Q: What does WC give for HfRuRhIn in F-43m?
A: The V/N is 16.4 A^3/atom.